DFT results

LiCO2 in P21/c, neutral O vacancy (site 2 of 2), 32-atom cell
functional: PBEsol
average outward displacement of the defect's nearest neighbors: -0.279 angstrom
max. displacement of host atoms: 0.282 angstrom

Bi2Sc3Se in No. 12
functional: r²SCAN
unit-cell edge length a: 7.141 angstrom
cell parameter along the b axis: 12.34 angstrom
c: 7.168 angstrom

(010)-oriented Al4Ni4CoTi surface in No. 8, 8.1 Å film
functional: HSE06
remark: doubtful: it includes the strain energy of another functional's geometry
surface energy per unit area: 1.83 J/m^2

SnGa4Mg2GeN8 in No. 38
functional: SCAN
energy at which optical absorption first reaches 10 per micrometre: 3.384 eV
R(589 nm): 18.73 %
refractive index n (λ = 589 nm): 2.512
imaginary refractive index (589 nm): 0.173
refractive index n (λ = 193 nm): 2.518
imaginary refractive index (193 nm): 1.233

Sc8GeAs5 in No. 82, neutral vacant As site (site 2 of 2), 28-atom cell
functional: rMS-RPBEl
near-Fermi-level density of states (DOS, window half-width ≈ 0.4 eV): 0.931 states/eV per atom

(100)-oriented Bi2RbCsS4 surface in No. 5, 7.8 Å film
functional: PET-MAD-S 1.6 (machine-learned potential)
surface energy per unit area: 0.18 J/m^2

Rh5NbScZr5 in No. 1, far pair
functional: HSE06
remark: doubtful: it includes the strain energy of another functional's geometry
pair interaction energy E_int (negative values indicate attraction): -0.127 eV

MnCuYGe2 in No. 119
functional: PBEsol+DMFT
largest persistent d-electron local moment in the paramagnet: 3.115 Bohr magnetons
highest instantaneous on-site magnetic moment of the d electrons: 3.345 Bohr magnetons

TlMoOCl4, N at the O position in a sheet, 1 in 4
functional: PBEsol
remark: doubtful
calculated largest energy gap near the Fermi level: 0.702 eV

(0001)-oriented hexagonal Pt3U surface, 9.9 Å film
functional: MVS
remark: doubtful
work function φ: 4.32 eV

(010)-oriented Pd3Rb2S4 surface in No. 70, 10.7 Å film
functional: MACE-MPA-0 (machine-learned potential)
surface energy per unit area: 0.67 J/m^2

rhombohedral NdOF in R-3m, (0001) surface, 6.5 Å film
functional: HSE06
calculated VBM–CBM gap: 5.13 eV

(010)-oriented AgSr5O6 surface in No. 12, 5.3 Å film
functional: PBEsol
surface energy per unit area: 1.33 J/m^2

Zn2Pd3Pt2, film, in (100) orientation,, about 13 Å thick (on the ordered crystal's own axes), with Ni for the outermost Pd
functional: PBEsol
magnetization M: 0.09 μB/atom

(10-10)-oriented AlNiHf surface in No. 189, 17.7 Å film
functional: PBEsol
calculated VBM–CBM gap: 0.00 eV

LaBaNO in No. 26, neutral vacant N site, 32-atom cell
functional: vdW-DF-C09
cell spin magnetic moment: 1 Bohr magnetons
maximum local spin moment: 0.135 Bohr magnetons

NbTaCSe2 in No. 8
functional: r²SCAN+D3(BJ)
ρ_calc: 8.519 g cm⁻³
average nearest-neighbor distance: 2.377 angstrom
unit-cell edge length a: 5.755 angstrom
cell parameter along the b axis: 9.963 angstrom
c: 9.255 angstrom
lattice parameter β (conventional cell): 102.0 deg

AlMoWTi in No. 216
functional: PBEsol
softest optical mode frequency at q = 0 (negative if unstable): 127.1 cm⁻¹

Ni2AgIn in P-6m2, Cu substituting for Ag (site 2 of 3), 1 in 9
functional: LDA
near-Fermi-level density of states (DOS, window half-width ≈ 0.4 eV): 0.981 states/eV per atom

(001)-oriented MnCr5Ta6 surface in No. 71, 13.0 Å film
functional: rMS-RPBEl
calculated VBM–CBM gap: 0.00 eV

ZnCd2S2Te in No. 8
functional: PET-OMat-S (machine-learned potential)
remark: without LO-TO splitting
top zone-centre optical mode: 283 cm⁻¹

GaIn3Sb4 in No. 25, neutral vacant Sb site (next to 1 Ga and 3 In), 32-atom cell, from the pure elements
functional: vdW-DF-cx
remark: doubtful: it includes the strain energy of another functional's geometry
E_form: 2.06 eV

NiLa2GeO6 in No. 12, neutral Ni-on-La antisite, 30-atom cell
functional: PBEsol
remark: not the ground state
cell spin magnetic moment: 7 Bohr magnetons
maximum local spin moment: 1.541 Bohr magnetons

Ti2CO in No. 123
functional: MS0
near-Fermi-level density of states (DOS, window half-width ≈ 0.4 eV): 0.436 states/eV per atom
formation energy referenced to the Fm-3m phases of TiC and TiO: -120.5 meV atom⁻¹

Al4Ir5Ta in No. 123, neutral Al-on-Ir antisite (8-fold site), 40-atom cell
functional: r²SCAN
average outward displacement of the defect's nearest neighbors: 0.046 angstrom
max. displacement of host atoms: 0.048 angstrom

(110)-oriented AgPd2W surface in No. 123, 3.9 Å film
functional: r²SCAN+D3(BJ)-ATM
work function φ: 4.67 eV

CsHgBrI2 in P21/m
functional: SevenNet-0 (machine-learned potential)
remark: doubtful: it relaxed to a cell whose proportions differ from the given one's by over 8%
formation energy: -1.04 eV atom⁻¹

wolframite-type gallium orthotantalate, Na at the Ta position, 1 in 8
functional: PBEsol
cell spin magnetic moment: 4 Bohr magnetons
maximum local spin moment: 0.613 Bohr magnetons

Mo4W3Nb4, film, in (110) orientation,, about 9 Å thick (on the ordered crystal's own axes)
functional: HSEsol
near-Fermi-level density of states (DOS, window half-width ≈ 0.2 eV): 0.573 states/eV per atom

(001)-oriented Ga4NiCa surface in No. 51, 6.8 Å film
functional: BEEF-vdW
remark: doubtful
work function φ: 3.64 eV

MnFeIr4Ga8 in C2/m
functional: PET-OMat-S (machine-learned potential)
formation energy: -0.36 eV atom⁻¹

Ba4LaSn3O12 in Im-3m, neutral Ba vacancy, 40-atom cell
functional: BEEF-vdW
near-Fermi-level density of states (DOS, window half-width ≈ 0.4 eV): 0.737 states/eV per atom